At the r2SCAN level, Sc$_{3}$Cu$_{8}$Zn [No. 160] shows an average volume of scandium atoms by Bader partitioning of 11.2 Å3, an average volume of copper atoms by Bader partitioning of 15.1 Å3 and an average volume of zinc atoms by Bader partitioning of 15.9 Å3.
According to r²SCAN+rVV10, kaolinite (Al$_{2}$Si$_{2}$O$_{5}$(OH)$_{4}$) has an intralayer electron effective mass of 0.49 m_0, a density of states effective mass for electrons of 0.49 m_0, an effective DOS N$_{c}$ (T = 300 K) of 8.5e+18 cm^-3, an energy separation between the two lowest conduction bands of 2.81 eV, an effective hole mass of 5.6 m_0 and a hole mass m$_{h}$ along the layers of 3.7 m_0.
At the r²SCAN with spin–orbit coupling level, Cs$_{2}$CdTe$_{2}$ [No. 72] shows a magnitude of the valence-band spin splitting of 0.00 meV, a valence-band spin-splitting coefficient α of 0.00 eV Å, a conduction band spin-splitting energy of 0.00 meV and a spin-splitting coefficient α for conduction electrons of 0.00 eV Å.
According to r²SCAN+rVV10, Rb$_{3}$Nd$_{2}$TbTe$_{6}$ [No. 12] (remark: 4f levels left out) has an energy above the convex hull of 0.0 meV atom⁻¹ and a ρ of 5.32 g/cm3.